Simulation summary

Within LDA, NOSb (I212121) (ε_[001] = -1.5%, uniaxial) is found to have a theoretical smallest direct gap of 1.446 eV.
P2Pd8Sb (C2/m) (-1.5% isotropic strain within the (100) plane) was studied in BEEF-vdW, where its density of states within about 0.4 eV of the Fermi level equals 0.378 states/eV per atom.
TaWMo2Se8 (P-6m2) (-3% biaxial strain in the (0001) plane) was studied in GFN1-xTB (tight binding) (remark: doubtful: it relaxed to a cell whose proportions differ from the given one's by over 8%), where its volume equals 18.4 Å³/atom.
Within HSE06+D3, Xe (xenon) (Im-3m) is found to have an electron effective mass of 0.46 m_e.